formula; space group; system; method; result
intermetallic Pt2Al3; P-3m1, no. 164; neutral missing platinum atom, 45-atom cell, Al-rich; PET-MAD-S 1.6 (machine-learned potential); energy of formation 0.50 eV
MgZnO2 (magnesium zinc oxide); R3m, no. 160; (11-20) surface, 6.5 Å film; MACE-MPA-0 (machine-learned potential); surface energy γ 1.15 J/m2
In4NP2As; R3m; (11-20) surface, 4.0 Å film; PBEsol; "mean nearest-neighbour (NN) spacing 2.343 Å; separation of the film's two opposite outermost atomic planes 3.061 Å; shortest interatomic distance d_min 2.057 Å"
MgPtMnO4 (magnesium platinum manganese oxide); Imma, no. 74; -; PBEsol; volume 11.5 Å^3/atom